Y4SbBi3 (P2/c), neutral point defect Va_Bi (site 1 of 3), 32 atoms/cell
functional: HISS
remark: doubtful: the average over energy may be far from the value at the Fermi level itself, and can even change the other way
density of electronic states g(E) within roughly 0.4 eV on either side of the Fermi level: 0.154 states/eV per atom

Co4Zn (I4/m)
functional: GGA-PBEsol
ΔE_f: 0.03 eV/atom